Simulation summary

Task: estimate the DFT-HSE06 result for U3O8 in P-62m (remark: doubtful: it includes the strain energy of another functional's geometry).
Answer: ΔE relative to Cmmm 42.67 meV atom⁻¹

Q: What does HSEsol give for AuZn5 in F-43m (remark: doubtful: it includes the strain energy of another functional's geometry)?
A: The ΔE relative to Cmmm is 62.87 meV atom⁻¹.